[LAK on r2SCAN geometries] InGaZnO4 (amorphous, low density, 4.75 g/cm³), H atom (of a hydroxyl; nearest O at 0.982 and 1.92 Å; its O has Zn at 2.02 Å (which has 4 O), In at 2.09 Å (5 O)) at interstitial H (charge -1; as a hydroxyl; nearest metals Zn at 2.4 Å, In at 2.6 Å, In at 2.6 Å, In at 2.9 Å and Zn at 3.2 Å) (remark: such values missed their lab check, which had only other elements; a learned potential made the glass; it may ionize in a larger cell; metals trap two of the electrons, and in HSE06 such forms are almost never as stable as charge +1): ²H C_Q = 0.241 MHz, quadrupolar asymmetry = 0.04